DFT results

An O atom (bonded to 2 In and 2 Zn; 3.10 Å from the defect) at interstitial H (charge -1; as H on metal; nearest metals Zn at 1.6 Å, Zn at 1.7 Å, Zn at 3.0 Å, Ga at 3.1 Å and Zn at 3.2 Å) in InGaZnO4 in the amorphous state was studied in HSE06 on r²SCAN geometries (remark: such values missed their lab check; a learned potential made the glass; usually not the lowest form at this charge), where its ¹⁷O quadrupole coupling C_Q (eQV_zz/h) equals -3.21 MHz. Within HSE06 on r²SCAN geometries, an O atom (bonded to 4 In at 2.08 to 2.43 Å) in amorphous In-Zn oxide (In:Zn = 5:1) (defect-free, quenched sample 2) (remark: such values missed their lab check; a learned potential made the glass) is found to have a ¹⁷O quadrupole coupling C_Q (eQV_zz/h) of 2.40 MHz. Within HSE06 on r²SCAN geometries, an O atom (bonded to 4 In; 3.05 Å from the defect) at an O vacancy holding one H (charge +1; as H on metal; the missing O was bonded to 3 In; nearest metals In at 2.0 Å, In at 2.3 Å, In at 2.4 Å, In at 3.1 Å and In at 3.6 Å) in amorphous indium gallium zinc oxide with an atomic ratio of In:Ga:Zn = 10:1:1 (remark: such values missed their lab check; a learned potential made the glass) is found to have a ¹⁷O quadrupole coupling C_Q (eQV_zz/h) of 1.70 MHz. Within r²SCAN, an O atom (bonded to 2 Ga and 1 Zn; 2.86 Å from the defect) at interstitial H (charge -1; as H on metal; nearest metals Ga at 1.6 Å, Ga at 2.4 Å, In at 2.4 Å, Zn at 2.5 Å and Zn at 3.2 Å) in amorphous indium gallium zinc oxide with an atomic ratio of In:Ga:Zn = 1:1:2 (remark: such values missed their lab check; a learned potential made the glass; usually not the lowest form at this charge) is found to have a ¹⁷O quadrupole coupling C_Q (eQV_zz/h) of 4.08 MHz and a η (EFG) of 0.88. Within LAK on r²SCAN geometries, an O atom (bonded to 2 In, 1 Ga and 1 Zn; 3.00 Å from the defect) at interstitial H (charge -1; as a hydroxyl; nearest metals In at 2.6 Å, Zn at 2.7 Å, In at 2.7 Å, In at 2.7 Å and In at 2.8 Å) in amorphous indium gallium zinc oxide with an atomic ratio of In:Ga:Zn = 2:1:2 (remark: such values missed their lab check; a learned potential made the glass; it may ionize in a larger cell; metals trap two of the electrons, and in HSE06 such forms are almost never as stable as charge +1; includes a lasting rearrangement of the glass) is found to have a ¹⁷O quadrupole coupling C_Q (eQV_zz/h) of -1.40 MHz. Within r²SCAN with semicore states, an O atom (bonded to 1 Ga and 2 Zn at 1.78 to 1.93 Å) in amorphous Ga-Zn mixed oxide with a molar Ga-to-Zn ratio of 1:2 (sample 2, generated by quenching, no defect introduced) (remark: such values missed their lab check; a learned potential made the glass) is found to have a ¹⁷O quadrupole coupling C_Q (eQV_zz/h) of 5.13 MHz. An O atom (bonded to 2 In and 2 Ga; 2.69 Å from the defect) at an O vacancy holding two H (charge 0; as two H on metals; the missing O was bonded to 2 Ga and 1 Zn; nearest metals Ga at 1.9 Å, Zn at 1.9 Å, Ga at 2.2 Å, Ga at 2.8 Å and In at 3.6 Å) in amorphous indium gallium zinc oxide with an atomic ratio of In:Ga:Zn = 2:1:1 was studied in HSE06 on r²SCAN geometries (remark: such values missed their lab check; a learned potential made the glass; includes a lasting rearrangement of the glass; the sign means little, as η is near 1), where its ¹⁷O quadrupole coupling C_Q (eQV_zz/h) equals -1.47 MHz. An O atom (bonded to 2 Ga and 1 Zn; 3.29 Å from the defect) at interstitial H (charge -1; as a hydroxyl; nearest metals Zn at 2.6 Å, Ga at 2.6 Å, In at 2.8 Å, Ga at 2.9 Å and Zn at 3.3 Å) in amorphous indium gallium zinc oxide with an atomic ratio of In:Ga:Zn = 3:2:1 was studied in HSE06 on r²SCAN geometries (remark: such values missed their lab check; a learned potential made the glass; metals trap two of the electrons, and in HSE06 such forms are almost never as stable as charge +1; includes a lasting rearrangement of the glass), where its ¹⁷O quadrupole coupling C_Q (eQV_zz/h) equals -4.45 MHz. Within r²SCAN with semicore states, an O atom (bonded to 4 Ga at 1.87 to 2.32 Å) in Ga2O3 in the amorphous state (sample 4, generated by quenching, no defect introduced) (remark: such values missed their lab check; a learned potential made the glass) is found to have a ¹⁷O quadrupole coupling C_Q (eQV_zz/h) of 3.71 MHz. An O atom (bonded to 1 In and 4 Zn; 2.94 Å from the defect) at an O vacancy (charge 0; the missing O was bonded to 2 In and 2 Zn; nearest metals Zn at 1.5 Å, In at 1.9 Å, In at 2.4 Å, Zn at 2.6 Å and Zn at 3.0 Å) in amorphous In-Zn oxide (In:Zn = 1:3) was studied in HSE06 on r²SCAN geometries (remark: such values missed their lab check; a learned potential made the glass; it may ionize in a larger cell; includes a lasting rearrangement of the glass), where its ¹⁷O quadrupole coupling C_Q (eQV_zz/h) equals 2.22 MHz. Within LAK on r²SCAN geometries, an O atom (bonded to 3 In; to 3 In and 1 Zn without the defect; 3.50 Å from the defect) at interstitial H (charge -1; as a hydroxyl; nearest metals In at 2.3 Å, Zn at 2.4 Å, In at 2.6 Å, In at 2.7 Å and In at 3.4 Å) in amorphous indium gallium zinc oxide with an atomic ratio of In:Ga:Zn = 4:1:1 (remark: such values missed their lab check; a learned potential made the glass; it may ionize in a larger cell; metals trap two of the electrons, and in HSE06 such forms are almost never as stable as charge +1; includes a lasting rearrangement of the glass) is found to have a ¹⁷O quadrupole coupling C_Q (eQV_zz/h) of 4.02 MHz. Within r²SCAN, an O atom (bonded to 1 In, 1 Ga and 2 Zn; 2.84 Å from the defect) at an O vacancy holding one H (charge -1; as H on metal; the missing O was bonded to 1 In, 1 Ga and 2 Zn; nearest metals Ga at 1.9 Å, Zn at 2.0 Å, Zn at 2.3 Å, In at 2.9 Å and Zn at 3.5 Å) in amorphous In-Ga-Zn oxide (In:Ga:Zn = 1:3:6) (remark: such values missed their lab check; a learned potential made the glass; it may ionize in a larger cell; metals trap two of the electrons, and in HSE06 such forms are almost never as stable as charge +1) is found to have a ¹⁷O quadrupole coupling C_Q (eQV_zz/h) of -1.83 MHz and a η (EFG) of 0.69. Within LAK on r²SCAN geometries, an O atom (bonded to 1 In and 3 Ga at 1.86 to 2.30 Å) in amorphous In-Ga-Zn oxide (In:Ga:Zn = 1:3:2) (defect-free, quenched sample 1) (remark: such values missed their lab check; a learned potential made the glass; the sign means little, as η is near 1) is found to have a ¹⁷O quadrupole coupling C_Q (eQV_zz/h) of 2.21 MHz. Within r²SCAN, an O atom (bonded to 2 In, 1 Ga and 1 Zn; 2.86 Å from the defect) at interstitial H (charge -1; as a hydroxyl; nearest metals Zn at 2.5 Å, In at 2.5 Å, Zn at 2.6 Å, Zn at 2.6 Å and In at 2.7 Å) in amorphous indium gallium zinc oxide with an atomic ratio of In:Ga:Zn = 1:1:4 (remark: such values missed their lab check; a learned potential made the glass; it may ionize in a larger cell; metals trap two of the electrons, and in HSE06 such forms are almost never as stable as charge +1; includes a lasting rearrangement of the glass) is found to have a ¹⁷O quadrupole coupling C_Q (eQV_zz/h) of -2.26 MHz and a η (EFG) of 0.62. An O atom (bonded to 2 In and 2 Zn at 2.01 to 2.22 Å) in amorphous indium gallium zinc oxide with an atomic ratio of In:Ga:Zn = 5:1:6 (sample 1, generated by quenching, no defect introduced) was studied in r²SCAN with semicore states (remark: such values missed their lab check; a learned potential made the glass), where its ¹⁷O quadrupole coupling C_Q (eQV_zz/h) equals 1.93 MHz. Within r²SCAN, an O atom (of a hydroxyl; neighbours Ga at 2.05 Å (which has 4 O), Zn at 2.07 Å (4 O), In at 2.28 Å (5 O); H at 0.970 Å; 0.97 Å from the defect) at interstitial H (charge -1; as a hydroxyl; nearest metals Ga at 2.3 Å, Zn at 2.3 Å, In at 2.6 Å, Ga at 2.8 Å and Ga at 3.0 Å) in amorphous In-Ga-Zn oxide (In:Ga:Zn = 1:2:1) (remark: such values missed their lab check; a learned potential made the glass; it may ionize in a larger cell; metals trap two of the electrons, and in HSE06 such forms are almost never as stable as charge +1) is found to have a ¹⁷O quadrupole coupling C_Q (eQV_zz/h) of -5.92 MHz and a η (EFG) of 0.28.